First-principles data

formula & system & method & remark & E_rel at s = 0.12 Å (reference: s = 0) [meV per 4-atom cell] & E_rel at s = 0.21 Å (reference: s = 0) [meV per 4-atom cell] & E_rel at s = 0.31 Å (reference: s = 0) [meV per 4-atom cell] & E_rel at s = 0.37 Å (reference: s = 0) [meV per 4-atom cell] & E_rel at s = 0.42 Å (reference: s = 0) [meV per 4-atom cell] & E_rel at s = 0.47 Å (reference: s = 0) [meV per 4-atom cell] \\
\hline
SnS-type PbSnSe₂ monolayer, SnSe side up and PbSe side down & clamped-lattice coherent switching, path coordinate s taken over all atoms & r2SCAN+rVV10 & not checked against measurements & 6.5 & 11.8 & 13.5 & 13.1 & 11.8 & 9.0 \\